Computed values

When ordered Si$_{0.5}$Ge$_{0.5}$ [Pbcm] (2/2 superlattice) is calculated with DFT-PBEsol, the average distance from Si to its 4 nearest neighbors is 2.373 Å.